Calculated properties

Tl₃La₂NpTe₆ in C2/m by r2SCAN+rVV10 => mean atoms-in-molecules (AIM) basin volume for Tl 32.8 Å³, mean atoms-in-molecules (AIM) basin volume for La 23.8 Å³, mean atoms-in-molecules (AIM) basin volume for Np 24.3 Å³, mean atoms-in-molecules (AIM) basin volume for Te 45.2 Å³
TiIrGe in Pnma, Ir-193 Moessbauer spectrometry by r²SCAN => δIS (Ir, rel. to Ir metal) -0.09 mm/s